- Au3Pd2Ba3 (Cmcm): r2SCAN meta-GGA average Bader volume of Ba 27.7 Å3, average Bader volume of Pd 26.8 Å3, average Bader volume of Au 31.8 Å3
- TiGa2SrO6 (C2/c): r2SCAN meta-GGA average Bader volume of Sr 17.6 Å3, average Bader volume of Ga 8.1 Å3, average Bader volume of Ti 8.6 Å3, average Bader volume of O 16.2 Å3
- RhCoY2 (Amm2): r2SCAN meta-GGA average Bader volume of Y 16.7 Å3, average Bader volume of Co 23.6 Å3, average Bader volume of Rh 28.0 Å3
- Ba2HOBr (Cmme): r2SCAN+rVV10 average Bader volume of Ba 28.0 Å3, average Bader volume of O 16.7 Å3, average Bader volume of H 13.6 Å3, average Bader volume of Br 42.3 Å3